{"compound": "t-Hf0.5Zr0.5O2 (110) slab in vacuum (P42/nmc, 4 cation layers)", "system": "indexed using lattice parameters 3.6, 3.6 and 5.2 Å, alternating planes of hafnium and zirconium, uptake of 2 H2O per 26 Å² cell on each face", "method": "r2SCAN+rVV10", "remark": "not checked against measurements", "mean bond length of OH bound to 2 cations (at the surface) [Å]": 2.22, "mean Bader charge of OH bound to 2 cations (at the surface) [e]": -0.68}
{"compound": "reaction TiCpCl3* → TiCpCl2* + Cl* on Si-terminated C54-TiSi2(111) precovered with 18.4 Si per nm²", "system": "supercell area of 1.36 nm²", "method": "harmonic transition-state theory on optB88-vdW//rev-vdW-DF2", "remark": "the same calculation in rev-vdW-DF2 missed its lab check on clean surfaces' barriers; the surface itself rearranges; the layer rearranges into a lower form than its reference; an adsorbed state may be short-lived; the layer is metastable; only an estimate, as no saddle converged; may be too fast, as any rise to the separated fragments isn't counted; a reactant or product has no intact minimum", "log10 of the backward rate constant in s⁻¹ (300 °C, per site at unit coverages)": -2.4}
{"compound": "oxygen vacancy in amorphous indium–gallium–zinc oxide (In:Ga:Zn atomic ratio 4:2:3)", "system": "168-atom model no. 3, EF = E_CBM, chemical potential from ½O2", "method": "HISS", "remark": "a learned potential made the glass; not checked against measurements", "formation energy at the most stable site (charge 0) [eV]": 2.66}
{"compound": "hydroxylated monoclinic HfO2(-111) with terminal and bridging OH densities of 2.3 and 2.3 nm⁻² respectively", "system": "band of the O-H stretch of OH bonded to two Hf (the lower in wavenumber of 2 such; one mode per cell) at the reacting site after the step O-HfCl3* + H2O → O-HfCl2(OH)* + HCl (earlier: HfCl4 binds at O-H and loses Cl as HCl), 1.3 nm² surface cell", "method": "r2SCAN+rVV10", "remark": "not checked against measurements; the product may have lower forms", "infrared intensity (per cell, field normal to the surface) [km/mol]": 0.9}
{"compound": "amorphous In-Ga-Zn oxide (In:Ga:Zn = 1:1:2)", "system": "O atom (bonded to 2 In and 1 Zn; 3.82 Å from the defect) at interstitial H (charge +1; as a hydroxyl; nearest metals Zn at 2.3 Å, In at 2.5 Å, Zn at 2.6 Å, In at 2.7 Å and Zn at 3.2 Å)", "method": "HSE06 on r2SCAN geometries", "remark": "such values missed their lab check; a learned potential made the glass", "quadrupole coupling C_Q of ¹⁷O [MHz]": 6.16}
{"compound": "initially bare Al(111), after adsorbing 29.0 F per nm²", "system": "0.83 nm² cell", "method": "r2SCAN+rVV10", "remark": "a rebuilt layer, which a real surface needn't reach; this method missed its lab check on level shifts", "work function [eV]": 4.07, "change in work function from the unmodified surface [eV]": -0.11}
{"compound": "dried non-crystalline SiO2 with strained, surface-exposed Si and free OH at an areal density of 1.4 nm⁻²", "system": "C atom (in C4H10Ga; bonded to 3 H and C; one of 2 alike) of reacted GaEt3 (split into C4H10Ga (on O) and C2H5 (on Si)), at a coverage of 0.69/nm²", "method": "r2SCAN ΔSCF on r2SCAN+rVV10 geometries", "remark": "its lab check passed, but had no case like this; one small patch, and a learned potential made the glass; the surface is metastable, as it has a lower form; other products may be lower", "core-level C 1s binding energy (from the vacuum level of the adsorbate-free surface, calibrated to one measured line) [eV]": 290.25}
{"compound": "bare W(110) surface", "system": "reaction MoF6 → MoF5* + F* at a full inhibitor layer of trimethoxy(propyl)silane (bound by Si(nPr)(OMe)3 → SiC5H13O2* + CH2O* + ½ H2; 2.0 per nm²), 1.48 nm² slab cell, gas phase at 10 Pa", "method": "transition-state theory on r2SCAN+rVV10", "remark": "not checked against measurements; from a constrained structure, not a true saddle; the adsorbed precursor is ionized, so this holds only at about one per cell; the inhibitors move aside, over an unknown barrier; the product can fall back, so it assumes a further step that takes 1 s; with estimated vibrations", "log10 of the net rate per site in s⁻¹, ignoring competing reactions (250 °C)": 4.2, "log10 of the net rate per site in s⁻¹, ignoring competing reactions (400 °C)": 3.7, "log10 of the net rate per site in s⁻¹, ignoring competing reactions (550 °C)": 2.9}
{"compound": "amorphous multicomponent oxide with In, Ga and Zn cations in a mole ratio of 10:1:1", "system": "In atom (bonded to 6 O at 2.09 to 2.28 Å), melt-quench model no. 4, without defects", "method": "r2SCAN with semicore states", "remark": "such values missed their lab check, which had only other elements; a learned potential made the glass", "quadrupole coupling C_Q of ¹¹⁵In [MHz]": 192}
{"compound": "initially clean amorphous InGaZnO4 with 3.4 adsorbed H atoms per nm²", "system": "1.16 nm² supercell", "method": "r2SCAN+rVV10", "remark": "a rebuilt layer, which a real surface needn't reach; from a provisional projection; one patch of a glass that a learned potential made", "mean H-O ICOHP (added H bonded to 1 O) [eV]": -8.89, "mean H-O bond order ICOBI (added H bonded to 1 O)": 0.72}
{"compound": "tungsten carbide (WC)", "space_group": "P-6m2, #187", "system": "Ni in solid solution, chemical-potential range limited by precipitation of the pure elements or by vacancies forming spontaneously, without other compounds as competing phases", "method": "RPBE on r2SCAN geometries", "remark": "the same calculation in r2SCAN missed its lab check", "equilibrium activation energy of diffusion by W vacancies, from its most stable site (W-rich) [eV]": 8.87, "equilibrium activation energy of diffusion by C vacancies, from its most stable site (W-rich) [eV]": 5.84, "equilibrium activation energy of diffusion by W vacancies, from its most stable site (C-rich) [eV]": 8.46, "equilibrium activation energy of diffusion by C vacancies, from its most stable site (C-rich) [eV]": 7.06}
{"compound": "oxygen vacancy close to the Si(001)–SiO2 interface in structural model 3", "system": "interface 1, depth 2.7 Å into a-SiO2, 2 silicon neighbors", "method": "TASK", "remark": "one site in one model; shallow levels aren't counted", "stable charge across the gap of Si [e]": 0.00}